Computed values

Compound & Symmetry & Case & Functional & Result & measured \\
\hline
ScCu & Pnma, No. 62 & - & r2SCAN & density ρ 5.11 g/cc; decomposition energy (negative if stable) 26 meV per atom; energy of cohesion 4.21 eV atom⁻¹; total DOS at the Fermi energy 0.76 per eV per atom & - \\
NaSn2F5 & P42/nbc, No. 133 & - & r2SCAN & density ρ 4.28 g/cc; decomposition energy (negative if stable) -23 meV per atom; energy of cohesion 4.08 eV atom⁻¹ & NaSn2F5 (tetragonal): density = 4.24 g/cm³ (293 K) \\
CuNiTe4 & P-3m1 & no spin & r²SCAN+rVV10 & density ρ 7.70 g/cc; energy of cohesion 3.28 eV atom⁻¹; total DOS at the Fermi energy 0.644 per eV per atom & - \\
CaLaScHfO6 & Pc, No. 7 & - & r2SCAN & density ρ 6.33 g/cc; decomposition energy (negative if stable) 10 meV per atom; energy of cohesion 7.08 eV atom⁻¹ & - \\
LiAl7As6S2 & Pmc21, No. 26 & - & r²SCAN+rVV10 & density ρ 3.34 g/cc; decomposition energy (negative if stable) 20 meV per atom; energy of cohesion 4.08 eV atom⁻¹ & - \\
RbAlGeO4 & Pna21, No. 33 & - & r2SCAN & density ρ 3.65 g/cc; decomposition energy (negative if stable) -24 meV per atom; energy of cohesion 5.27 eV atom⁻¹ & - \\
NaSb2Te2 & Immm, No. 71 & - & r²SCAN+rVV10 & density ρ 5.66 g/cc; energy of cohesion 2.72 eV atom⁻¹; total DOS at the Fermi energy 0.157 per eV per atom & - \\
MgTi3V2Si2O16 & C2/m & - & PBEsol & density ρ 3.51 g/cc; decomposition energy (negative if stable) 82 meV per atom & - \\